Computed values

With DFT-PBEsol, we obtain for RhMn5 (space group Cmmm) a ΔH_f of -0.1 eV/atom.
With DFT-PBEsol, we obtain for Ni3RuY4 (space group I4/mmm) (I4/mmm-type order, 50% pairs of dissimilar atoms) a ΔH_f of -0.3 eV/atom.